Simulation summary

Crystal & Method & Remark & Thermochemical reaction threshold ΔE(0 K) [eV] \\
\hline
OH⁻ + GeH(OH)2 fragmentation channel in DEA to gaseous GeH(OH)3 & PBE0-D3(BJ)//ωB97X-D3(BJ) & not checked against measurements & 2.76 \\
gas-phase DI channel e⁻ + SnCl(NH2) → 2e⁻ + Sn(NH2)⁺ + Cl & B2GP-PLYP-D3(BJ)//ωB97X-D3(BJ) & not checked against measurements & 10.64 \\
gas-phase ion-pair formation e⁻ + SnCl3(OEt) → SnCl3⁻ + OEt⁺ (rearranged) + e⁻ & ωB97M-V//ωB97X-D3(BJ) & not checked against measurements & 5.22 \\
electron-induced dipolar dissociation of gaseous Ni(NH2)2 into Ni(NH2)⁺ and NH2⁻ & ωB97M-V//ωB97X-D3(BJ) & not checked against measurements & 10.20 \\
gas-phase negative ion formation via e⁻ + VCl3I → VCl2I + Cl⁻ & PBE0-D3(BJ)//ωB97X-D3(BJ) & not checked against measurements & -0.45 \\
the gas-phase dissociative electron attachment e⁻ + RhOI → RhO + I⁻ & B2GP-PLYP-D3(BJ)//ωB97X-D3(BJ) & not checked against measurements & -0.50 \\
gas-phase dissociative electron attachment e⁻ + In(vinyl)3 → In(vinyl)2⁻ + C2H3 & CCSD(T)//ωB97X-D3(BJ) & not checked against measurements & 1.50 \\
gas-phase electron-impact dissociative ionization VO + e⁻ → V⁺ + O + 2e⁻ & B2GP-PLYP-D3(BJ)//ωB97X-D3(BJ) & not checked against measurements & 13.12 \\
gas-phase dissociative ionization e⁻ + SnMe(vinyl) → Sn(vinyl) + CH3⁺ + 2 e⁻ & CCSD(T)//ωB97X-D3(BJ) & not checked against measurements & 12.19 \\
gas-phase dissociative electron attachment e⁻ + InMe2F → InMeF⁻ + CH3 & CCSD(T)//ωB97X-D3(BJ) & not checked against measurements & 0.71 \\
the gas-phase ion-pair formation e⁻ + Te(CF3)2 → Te(CF3)⁻ + CF3⁺ + e⁻ & r²SCAN-D4//ωB97X-D3(BJ) & not checked against measurements & 8.60 \\
the gas-phase dissociative electron attachment e⁻ + AlCl2(NiPr2) → AlCl2⁻ + NiPr2 & ωB97M-V//ωB97X-D3(BJ) & not checked against measurements & 1.58 \\